CsCl-type HfPt by DFT (r2SCAN) => hafnium 5d density of states at the Fermi energy per eV per hafnium atom 0.88, platinum 5d density of states at the Fermi energy per eV per platinum atom 0.31